Crystal; Symmetry; Case; Method; Remark; Result
SiC; No. 186; In_Si at a single Shockley stacking fault (1SSF) of type (3,1) on (0001), 4H polytype, Zhdanov numbers counted towards the Si face, charge -1, relative to its hexagonal site in the bulk on the polar fault's lower-energy side; r²SCAN (VASP); "not checked against measurements; uncertain by about 0.005 eV from the potential step across the fault"; "site energy (0.9 Å from the fault's middle towards the anion face, in cubic stacking) 0.026 eV; site energy (1.6 Å from the fault's middle towards the cation face, in hexagonal stacking) -0.068 eV; site energy (3.5 Å from the fault's middle towards the anion face, in cubic stacking) 0.048 eV; site energy (4.1 Å from the fault's middle towards the cation face, in hexagonal stacking) -0.052 eV; site energy (13.5 Å from the fault's middle towards the anion face, in cubic stacking) 0.044 eV"
Ge; No. 227; Se_Ge at the (111) intrinsic stacking fault, charge 0, relative to its site in the bulk; HSE06 on r²SCAN geometries (VASP); "not checked against measurements; the reference site may not be converged"; "site energy (0.4 Å from the fault's middle, in hexagonal stacking) -0.306 eV; site energy (2.9 Å from the fault's middle, in hexagonal stacking) -0.056 eV"